{"formula": "As₂SeS₂", "sg": "#8", "xc": "HSE06+D3(BJ)", "remark": "doubtful: it includes the strain energy of another functional's geometry", "energy of mixing ΔE_mix (reference states: As₂Se₃ and As₂S₃, both in space group C2/m) [meV/atom]": 9.792}